Task: estimate the HSE06 result for Sr<sub>2</sub>RuTaO<sub>6</sub> in C2/m.
Answer: computed band gap 0.42 eV

Task: estimate the HSE06 result for RuSb<sub>2</sub>Te in Immm.
Answer: computed band gap 0.00 eV
Measurements on RuSb2Te (skutterudite, Im-3) find a band gap of 1.2 eV.